Simulation summary

Fe3Co3Pd2 in P4mm was studied in PBEsol, where its mean atomic volume equals 11.9 Å^3/atom.